Q: What does PBE+D3(BJ) give for chalcopyrite CuInSe2?
A: The calculated energy band gap is 0.00 eV.
Experiment gives it a band gap of 1.0 eV (chalcopyrite, direct).

Task: estimate the DFT (r2SCAN) result for NaLiS2 [C2/m].
Answer: calculated energy band gap 1.72 eV